First-principles data

V2O5 (Cc), Si on V's site, site 4a at 0 0.13 0 / r²SCAN with HSE06 band edges / emission linewidth at 300 K for electron capture by the 0 charge state 0.68 eV
α-quartz SiO2 (P3221), As on Si's site next to Zr on Si's site / HSE06 (remark: the host may rearrange around As_Si–Zr_Si(-1)) / metastable (0/-) CTL above the VBM 3.70 eV / metastable (0/-) CTL below the CBM 4.08 eV
BiSbTe3 (R3m) / r²SCAN+rVV10 / calculated bandgap in the monolayer limit 1.02 eV / calculated monolayer direct band gap 1.18 eV / calculated monolayer bandgap with SOC 0.35 eV
InGaZnO4, K migration by the interstitial mechanism, ordered crystalline, charge +1 / HSE06 (remark: r2SCAN's barrier changed by -0.36 eV from the smaller supercell to the larger, so it may not be converged in the cell's size; In r2SCAN a form with the displaced host atom further from the guest, or the host further rearranged, lies up to 0.2 eV below the lowest compact form; r2SCAN's value in the smaller cell, where this and the later corrections are taken, differs from the larger cell's by 0.36 eV; this method missed its lab check) / migration barrier along [0 1 0] 0.99 eV
HgS2Zn(010) slab (Cm), HgS2Zn-terminated, with HgS2Zn beneath, from the bulk band edges / HSE06 / electron affinity χ 4.78 eV
MnO3Sr(110) slab (C2221), Sr-terminated, with O beneath, from the bulk band edges / HSE06 / electron affinity χ 2.22 eV
CdZnTe2 (Cm), Dy on Cd's site, site 2a at 0.24 0 0.91, in the growth that favours it most / r²SCAN+rVV10 with HSE06 band edges / formation energy (charge +1, Fermi level at VBM) 0.13 eV / formation energy (charge -1, Fermi level at VBM) 3.49 eV / formation energy (charge -2, Fermi level at VBM) 6.06 eV
Bi2Se(01-11) slab (P-3m1), Se-terminated, with Bi beneath / r²SCAN+rVV10 / WF 4.10 eV
4H-CSi, diffusion of interstitial nitrogen, 1- charge state / r2SCAN / (0 0 1) in-plane migration barrier 2.48 eV / upper bound on the 3D migration barrier 3.24 eV
Rb2PdSe2 (Immm), (001) surface, ending in Rb over PdSe2, from the bulk band edges / HSE06 / electron affinity χ 0.88 eV
alpha-Al2O3 (R-3c), lanthanum–zirconium complex (La_Al–Zr_Al) / HSE06 (remark: some electrons of La_Al–Zr_Al(-2) may be the host's own) / pair binding energy (positive means attraction) for Fermi energy at the conduction band edge 0.88 eV
Ba4Ca4Sr(110) slab (I4/mmm), Ba2Ca-terminated, with SrCa2 beneath / r2SCAN / WF 2.36 eV
InSbSe (Pm), self-trapped electron polaron / r²SCAN+rVV10 (remark: no self-trapped carrier was found) / polaron self-trapping energy 0.00 eV
As3Ga2In (Cc), arsenic vacancy (V_As), site 4a at 0.36 0.41 0.11 / r²SCAN+rVV10 with HSE06 band edges / unpaired electron count at charge +1 0.00 / unpaired electron count at charge 0 1 / unpaired electron count at charge -1 0.00
B7Mg(110) slab (Imma), terminated by 2 B, with B beneath, from the bulk band edges / r2SCAN / IP 5.60 eV
B2Ir3Sc(0001) slab (P6/mmm), terminated by a half-occupied layer of ScB2, with 3 Ir beneath / r2SCAN / WF 4.02 eV
NbP (I41md), Sb as a dilute alloying solute / r2SCAN (remark: it replaces P) / ΔH_soln (at solute saturation) 1.20 eV / volume change of the host lattice 10.5 Å³ per solute atom
4H-AlN(10-10) slab (P63mc), AlN-terminated, with Al2N2 beneath, from the bulk band edges / r2SCAN / IP 6.22 eV
zinc-blende SZn, diffusion of interstitial indium, 3+ charge state / HSE06 (remark: In r2SCAN a form with the displaced host atom further from the guest, or the host further rearranged, lies up to 0.3 eV below the lowest compact form; this method missed its lab check) / E_mig for diffusion in three dimensions 1.61 eV
O7OsPr3(001) slab (Cmcm), terminated by 2 O, with PrOs beneath, from the bulk band edges / r2SCAN (remark: 4f levels left out) / IP 5.02 eV
La2MgRh0.5Ti0.5O6 (P21/c), randomly mixed alloy / HSE06 / calculated E_gap 1.57 eV
SbSe2 (C2/m), small hole polaron / r²SCAN+rVV10 (remark: no self-trapped carrier was found) / polaron self-trapping energy 0.00 eV
ullmannite-type PdSbSe(100) slab, SbSe-terminated, with 2 Pd beneath / r2SCAN / surface energy 0.48 J/m^2
Ca2O10Si2TiZr (P-1), substitutional aluminum on the zirconium site (Al_Zr) / r²SCAN with HSE06 band edges / 0–0 transition energy for electron capture starting from charge state 0 3.64 eV / relaxation energy for electron capture in charge state 0 1.65 eV / ⟨ħω⟩ (e⁻ capture, initial q = 0) 69 meV / lower-bound Huang-Rhys factor for capture of an electron by the defect with charge 0 23.8 / classical ΔE_b for nonradiative electron capture at charge 0 0.60 eV / vertical emission energy for radiative electron capture by the 0 state 1.99 eV
AuCuIn2S4 (Fmm2), sulfur vacancy (V_S), site 8c at 0 0.25 0.1, in the growth that favours it most / r²SCAN with HSE06 band edges (remark: further charges may be stable) / formation energy (charge +2, Fermi level at VBM) 0.41 eV / formation energy (charge 0, Fermi level at VBM) 1.71 eV / formation energy (charge -1, Fermi level at VBM) 3.48 eV / formation energy (charge -2, Fermi level at VBM) 5.32 eV
C9H10N4S2 (P-1), self-trapped electron polaron / r²SCAN+rVV10 / polaron self-trapping energy 0.57 eV / energy level below the conduction band minimum 2.89 eV / lattice distortion energy 2.32 eV
AgZn2GaO4 (I-42m), (110) surface, ending in AgGaO2 over O, from the bulk band edges / HSE06 / electron affinity χ 4.78 eV
TiSnS3 (Pnma), (100) surface, ending in Sn over S, S, Ti and S / r²SCAN+rVV10 / half the trace of the surface stress tensor (tensile positive) 0.2 N/m
CuNb13O33(001) slab (C2/m), terminated by a half-occupied layer of NbO, with O beneath, from the bulk band edges / r2SCAN / electron affinity χ 5.71 eV
monoclinic O6SbScSr2, substitutional nitrogen on the oxygen site (N_O), site 4e at 0.31 0.23 0.03, in the growth that favours it most / r²SCAN with HSE06 band edges / energy of defect formation with the Fermi level at the gap centre 2.51 eV
beta-AsLiSe2, substitutional fluorine on the selenium site (F_Se), site 4a at 0.01 0.26 0.52, in the growth that favours it most / r²SCAN with HSE06 band edges / formation energy (charge +1, Fermi level at VBM) 0.95 eV / formation energy (charge 0, Fermi level at VBM) 2.21 eV
Ga4O8Si (C2/m), silicon on the gallium site (Si_Ga), site 4i at 0.46 0 0.28, in the growth that favours it most / r²SCAN with HSE06 band edges / formation energy (charge +1, Fermi level at VBM) -3.09 eV / formation energy (charge 0, Fermi level at VBM) 1.46 eV